DFT results

At the r2SCAN level, a Ga atom (bonded to 4 O; 2.62 Å from the defect) at interstitial H (charge -1; as a hydroxyl; nearest metals Ga at 2.4 Å, Ga at 2.5 Å, Ga at 2.6 Å, Ga at 2.8 Å and Zn at 3.0 Å) in gallium zinc oxide (amorphous, 2 Ga per 1 Zn) (remark: such values missed their lab check; a learned potential made the glass; metals trap two of the electrons; includes a lasting rearrangement of the glass) shows a quadrupole coupling C_Q of ⁷¹Ga of -15.6 MHz and a field-gradient asymmetry η of 0.52. According to r2SCAN, a Ga atom (bonded to 4 O; 3.46 Å from the defect) at interstitial H (charge -1; as H on metal; nearest metals In at 1.8 Å, Zn at 2.1 Å, Ga at 2.7 Å, Zn at 3.1 Å and Ga at 3.5 Å) in amorphous In-Ga-Zn oxide (In:Ga:Zn = 3:2:1) (remark: such values missed their lab check; a learned potential made the glass; usually not the lowest form at this charge) has a quadrupole coupling C_Q of ⁷¹Ga of 11.1 MHz and a field-gradient asymmetry η of 0.55. According to r2SCAN with semicore states, a Ga atom (bonded to 5 O at 1.91 to 2.04 Å) in a-In–Ga–Zn–O with cation ratio In:Ga:Zn = 1:4:1 (pristine structure from quench run 3) (remark: such values missed their lab check; a learned potential made the glass) has a quadrupole coupling C_Q of ⁷¹Ga of 17.1 MHz. According to r2SCAN with semicore states, a Ga atom (bonded to 4 O at 1.80 to 1.90 Å) in gallium zinc oxide (amorphous, 5 Ga per 1 Zn) (pristine structure from quench run 8) (remark: such values missed their lab check; a learned potential made the glass) has a quadrupole coupling C_Q of ⁷¹Ga of -13.4 MHz. At the LAK on r2SCAN geometries level, a Ga atom (bonded to 4 O at 1.82 to 1.91 Å) (the lower in coupling of 2 such) in gallium zinc oxide (amorphous, 1 Ga per 1 Zn) (pristine structure from quench run 3) (remark: such values missed their lab check; a learned potential made the glass) shows a quadrupole coupling C_Q of ⁷¹Ga of 16.2 MHz. According to r2SCAN, a Ga atom (bonded to 4 O; to 5 O without the defect; 2.74 Å from the defect) at an O vacancy holding one H (charge -1; as H on metal; the missing O was bonded to 1 In and 3 Ga; nearest metals In at 1.5 Å, Ga at 1.7 Å, Ga at 2.1 Å, Ga at 2.7 Å and Ga at 3.0 Å) in amorphous In-Ga oxide (In:Ga = 1:1) (remark: such values missed their lab check; a learned potential made the glass; metals trap two of the electrons, and in HSE06 such forms are almost never as stable as charge +1; includes a lasting rearrangement of the glass; the sign means little, as η is near 1) has a quadrupole coupling C_Q of ⁷¹Ga of -16.5 MHz and a field-gradient asymmetry η of 0.93. According to r2SCAN, a Ga atom (neighbours O at 1.84, 1.87 and 1.89 Å; H at 1.52 Å; nearest metal Zn at 2.97 Å; 1.52 Å from the defect) at an O vacancy with one H 3.7 Å away (charge -1; as H on metal; the missing O was bonded to 1 In, 1 Ga and 2 Zn; the metals nearest to the vacant site are Ga at 1.2 Å, Ga at 1.7 Å, Ga at 2.8 Å, Zn at 3.0 Å and In at 3.3 Å) in InGaZnO₄ (amorphous, quench rate = 3 K/ps) (remark: such values missed their lab check; a learned potential made the glass; it may ionize in a larger cell; metals trap two of the electrons, and in HSE06 such forms are almost never as stable as charge +1) has a quadrupole coupling C_Q of ⁷¹Ga of -28.2 MHz and a field-gradient asymmetry η of 0.85. At the r2SCAN level, a Ga atom (bonded to 4 O; 3.93 Å from the defect) at an O vacancy holding two H (charge +2; as one H on metal and a hydroxyl; the missing O was bonded to 1 Ga and 3 Zn; nearest metals Ga at 1.7 Å, Zn at 2.3 Å, Zn at 2.8 Å, Zn at 3.0 Å and Zn at 3.4 Å) in gallium zinc oxide (amorphous, 1 Ga per 2 Zn) (remark: such values missed their lab check; a learned potential made the glass) shows a quadrupole coupling C_Q of ⁷¹Ga of 15.2 MHz and a field-gradient asymmetry η of 0.43. At the LAK on r2SCAN geometries level, a Ga atom (bonded to 5 O at 1.89 to 2.13 Å) in indium gallium oxide (amorphous, 1 In per 2 Ga) (pristine structure from quench run 5) (remark: such values missed their lab check; a learned potential made the glass) shows a quadrupole coupling C_Q of ⁷¹Ga of -14.0 MHz. According to r2SCAN, a Ga atom (bonded to 5 O; 3.72 Å from the defect) at an O vacancy holding one H (charge -1; as H on metal; the missing O was bonded to 2 Ga and 1 Zn; nearest metals Ga at 1.4 Å, Ga at 2.1 Å, Zn at 2.6 Å, Ga at 2.9 Å and Ga at 3.1 Å) in amorphous In-Ga-Zn oxide (In:Ga:Zn = 1:2:1) (remark: such values missed their lab check; a learned potential made the glass; it may ionize in a larger cell; metals trap two of the electrons, and in HSE06 such forms are almost never as stable as charge +1; the sign means little, as η is near 1) has a quadrupole coupling C_Q of ⁷¹Ga of -8.6 MHz and a field-gradient asymmetry η of 0.99. According to LAK on r2SCAN geometries, a Ga atom (bonded to 4 O at 1.82 to 2.00 Å) in indium gallium oxide (amorphous, 1 In per 5 Ga) (pristine structure from quench run 5) (remark: such values missed their lab check; a learned potential made the glass) has a quadrupole coupling C_Q of ⁷¹Ga of 29.6 MHz. According to HSE06 on r2SCAN geometries, a Ga atom (bonded to 4 O; 3.78 Å from the defect) at an O vacancy with one H 2.3 Å away (charge -1; as H on metal; the missing O was bonded to 3 Ga; the metals nearest to the vacant site are Ga at 1.0 Å, Ga at 1.7 Å, Ga at 3.0 Å, Ga at 3.5 Å and Ga at 3.6 Å) in amorphous form of Ga₂O₃ (remark: such values missed their lab check; a learned potential made the glass; metals trap two of the electrons; includes a lasting rearrangement of the glass) has a quadrupole coupling C_Q of ⁷¹Ga of -29.0 MHz. According to HSE06 on r2SCAN geometries, a Ga atom (neighbours O at 1.83, 1.84 and 1.86 Å; H at 1.54 Å; nearest metal In at 2.94 Å; 1.54 Å from the defect) at an O vacancy with one H 3.4 Å away (charge -1; as H on metal; the missing O was bonded to 2 In, 1 Ga and 1 Zn; the metals nearest to the vacant site are In at 1.9 Å, In at 1.9 Å, In at 2.5 Å, Zn at 2.5 Å and Ga at 3.3 Å) in a-In–Ga–Zn–O with cation ratio In:Ga:Zn = 3:1:1 (remark: such values missed their lab check; a learned potential made the glass; metals trap two of the electrons, and in HSE06 such forms are almost never as stable as charge +1; the sign means little, as η is near 1) has a quadrupole coupling C_Q of ⁷¹Ga of 19.1 MHz and a field-gradient asymmetry η of 0.89. According to r2SCAN, a Ga atom (bonded to 5 O; 3.88 Å from the defect) at an O vacancy holding one H (charge +1; as H on metal; the missing O was bonded to 1 In, 1 Ga and 2 Zn; nearest metals Zn at 1.9 Å, Zn at 2.0 Å, Ga at 2.1 Å, In at 2.4 Å and In at 3.3 Å) in a-In–Ga–Zn–O with cation ratio In:Ga:Zn = 2:3:1 (remark: such values missed their lab check; a learned potential made the glass; the sign means little, as η is near 1) has a quadrupole coupling C_Q of ⁷¹Ga of -10.8 MHz and a field-gradient asymmetry η of 0.96. At the r2SCAN level, a Ga atom (bonded to 4 O; 3.32 Å from the defect) at an O vacancy holding two H (charge +2; as one H on metal and a hydroxyl; the missing O was bonded to 2 Ga and 1 Zn; nearest metals Ga at 1.7 Å, Zn at 2.0 Å, Ga at 2.9 Å, Zn at 3.0 Å and Ga at 3.3 Å) in gallium zinc oxide (amorphous, 1 Ga per 5 Zn) (remark: such values missed their lab check; a learned potential made the glass) shows a quadrupole coupling C_Q of ⁷¹Ga of -22.6 MHz and a field-gradient asymmetry η of 0.58. According to HSE06 on r2SCAN geometries, a Ga atom (bonded to 4 O; 3.36 Å from the defect) at interstitial H (charge -1; as a hydroxyl; nearest metals Zn at 2.3 Å, Zn at 2.3 Å, Zn at 2.6 Å, Zn at 2.7 Å and In at 2.8 Å) in a-In–Ga–Zn–O with cation ratio In:Ga:Zn = 1:3:6 (remark: such values missed their lab check; a learned potential made the glass; metals trap two of the electrons, and in HSE06 such forms are almost never as stable as charge +1) has a quadrupole coupling C_Q of ⁷¹Ga of -19.9 MHz. According to LAK on r2SCAN geometries, a Ga atom (bonded to 4 O; 3.36 Å from the defect) at an O vacancy with one H 2.2 Å away (charge -1; as H on metal; the missing O was bonded to 3 In and 1 Ga; the metals nearest to the vacant site are Ga at 1.6 Å, In at 2.2 Å, In at 2.5 Å, In at 2.5 Å and Ga at 3.4 Å) in a-In–Ga–Zn–O with cation ratio In:Ga:Zn = 2:1:2 (remark: such values missed their lab check; a learned potential made the glass; it may ionize in a larger cell; metals trap two of the electrons, and in HSE06 such forms are almost never as stable as charge +1) has a quadrupole coupling C_Q of ⁷¹Ga of 15.6 MHz. According to r2SCAN, a Ga atom (bonded to 4 O; 3.74 Å from the defect) at interstitial H (charge +1; as a hydroxyl; nearest metals In at 2.6 Å, Ga at 2.6 Å, In at 2.7 Å, In at 2.8 Å and In at 3.5 Å) in indium gallium oxide (amorphous, 2 In per 1 Ga) (remark: such values missed their lab check; a learned potential made the glass) has a quadrupole coupling C_Q of ⁷¹Ga of 13.8 MHz and a field-gradient asymmetry η of 0.49.